The V_S^× defect in Co1 Cs2 F1 S2 in No. 164 (24-atom cell) was studied in r²SCAN, where its average outward movement of the atoms coordinating the defect site equals 0.205 Å and its maximum host-atom displacement equals 0.216 Å.
the (11-20) Cu2 Sn1 Sr1 surface in No. 194 (8.8 Å film) was studied in LDA, where its workfunction equals 3.89 eV.
Ag1 In2 Sb1 Te2 in No. 36 was studied in LDA (remark: doubtful: it includes the strain energy of another functional's geometry), where its ΔHf equals -0.08 eV per atom.
MgCu2SiSTe3 in Cm was studied in HSE06, where its ΔHf equals -0.49 eV per atom.
Bi substituting for Al in Heusler NbRu2Al (1 in 8) was studied in SCAN (remark: doubtful: it includes the strain energy of another functional's geometry), where its substitution energy E_sub equals 4.72 eV.
A neutral Ga-on-Sc antisite (14-fold site) in Sc5Ga2Si in Fmmm (32-atom cell, from the pure elements) was studied in MS0 (remark: doubtful: it includes the strain energy of another functional's geometry), where its formation enthalpy equals -0.04 eV.
Within evGW0@r²SCAN, an ultrathin sheet of Hf1 Pt2 S6 in No. 148 (1 layer) is found to have a computed electronic band gap of 3.35 eV.
A neutral Ni vacancy in NiZrF6 in R-3 (32-atom cell) was studied in PBEsol (remark: doubtful), where its net spin magnetisation per cell equals 4 μ_B and its largest local magnetic moment (spin contribution) equals 1.092 μ_B.